DFT results

Calculations on the second transition state for aqueous HF cleaving the Si-Si bond of the Si model cluster SiH₂(SiH₃)-SiH₃ (6 further explicit waters, etchant at 1 mol/L, associative path; at this point: Si-Si breaks and H transfer) with ωB97M-V/SMD//B3LYP-D4 yield a Si-Si Wiberg bond order (bond to the leaving group) of 0.14, an intrinsic atomic orbital charge on the central Si of 0.84 e and an intrinsic atomic orbital charge on the leaving Si of -0.06 e.
With ωB97M-V/SMD//B3LYP-D4, we obtain for the transition state in the aqueous cleavage of the Si-Si bond of SiH2(SiH3)-SiH3 (a cluster model of silicon) by HF (4 further explicit waters, etchant at 1 mol/L, direct path with no adduct; at this point: Si-F forms, Si-Si breaks and 3 H transfers) a Si-Si Wiberg bond order (bond to the leaving group) of 0.14, an intrinsic atomic orbital charge on the central Si of 0.85 e, an intrinsic atomic orbital charge on the leaving Si of -0.08 e and a Si-F Wiberg bond order (forming bond) of 0.56.
With ωB97M-V/SMD//B3LYP-D4, we obtain for the first saddle point on the aqueous pathway for Si-Si bond cleavage in Si(SiH₃)₃-SiH₃ (Si cluster model) by OH⁻ (3 further explicit waters, etchant at 1 mol/L, associative path; at this point: Si-O forms) a Si-Si Wiberg bond order (bond to the leaving group) of 0.83, an intrinsic atomic orbital charge on the central Si of 0.10 e, an intrinsic atomic orbital charge on the leaving Si of 0.20 e and a Si-O Wiberg bond order (forming bond) of 0.23.
With ωB97M-V/SMD//B3LYP-D4, we obtain for the second transition state in the aqueous oxidation of the Si-Si bond of SiF3-SiH2PH2 (a cluster model of phosphorus-doped silicon) by HO2⁻ (3 further explicit waters, etchant at 1 mol/L, multistep oxidation; at this point: 2 Si-O bonds form, Si-Si breaks, O-O breaks and H transfer) a Si-Si Wiberg bond order (bond to the leaving group) of 0.65, an intrinsic atomic orbital charge on the central Si of 1.75 e and an intrinsic atomic orbital charge on the leaving Si of 0.29 e.
Calculations on the third transition state in the aqueous cleavage of the Si-Si bond of Si(OH)F-Si on an edge of a ten-atom cage cut from silicon and capped with H, as on a (100) face (a cluster model of silicon) by acid hydrolysis with H3O⁺ (3 further explicit waters, etchant at 1 mol/L, associative path; at this point: Si-Si breaks) with ωB97M-V/SMD//B3LYP-D4 yield a Si-Si Wiberg bond order (bond to the leaving group) of 0.07, an intrinsic atomic orbital charge on the central Si of 1.57 e and an intrinsic atomic orbital charge on the leaving Si of -0.43 e.
With ωB97M-V/SMD//B3LYP-D4, we obtain for TS2 for the aqueous H₂O₂ oxidation of the Si-Si bond in the Si(SiH₃)(OH)₂-SiH₃ silicon cluster (6 further explicit waters, etchant at 1 mol/L, multistep oxidation; at this point: Si-O forms, Si-Si breaks, O-O breaks and H transfer) a Si-Si Wiberg bond order (bond to the leaving group) of 0.70, an intrinsic atomic orbital charge on the central Si of 1.26 e and an intrinsic atomic orbital charge on the leaving Si of 0.28 e.
With ωB97M-V/SMD//B3LYP-D4, we obtain for the second transition state in the aqueous cleavage of the Si-Si bond of Si(SiH3)3-SiH3 (a cluster model of silicon) by F⁻ with NH4⁺ (3 further explicit waters, etchant at 1 mol/L, its parts already together, direct path with no adduct; at this point: H transfer) a Si-Si Wiberg bond order (bond to the leaving group) of 0.04, an intrinsic atomic orbital charge on the central Si of 0.49 e and an intrinsic atomic orbital charge on the leaving Si of 0.09 e.
With ωB97M-V/SMD//B3LYP-D4, we obtain for the first transition state in the aqueous oxidation of the Si-Si bond of Si(SiH3)(SnH3)(OH)-SiH3 (a cluster model of SiGeSn) by H2O2 (3 further explicit waters, etchant at 1 mol/L, multistep oxidation; at this point: Si-O forms and H transfer) a Si-Si Wiberg bond order (bond to the leaving group) of 0.95, an intrinsic atomic orbital charge on the central Si of 0.63 e, an intrinsic atomic orbital charge on the leaving Si of 0.36 e and a Si-O Wiberg bond order (forming bond) of 0.31.
Calculations on the second transition state in the aqueous cleavage of the Si-Si bond of SiH(OH)-Si on an edge of a ten-atom cage cut from silicon and capped with H, as on a (100) face (a cluster model of silicon) by NH2O⁻ (3 further explicit waters, etchant at 1 mol/L, associative path; at this point: Si-Si breaks) with ωB97M-V/SMD//B3LYP-D4 yield a Si-Si Wiberg bond order (bond to the leaving group) of 0.10, an intrinsic atomic orbital charge on the central Si of 1.20 e and an intrinsic atomic orbital charge on the leaving Si of -0.41 e.